compound  space group  system  theory  electron affinity [eV]
Sr2CaO3  P-3m1  (10-10) surface, 12.3 Å film  r2SCAN meta-GGA  1.76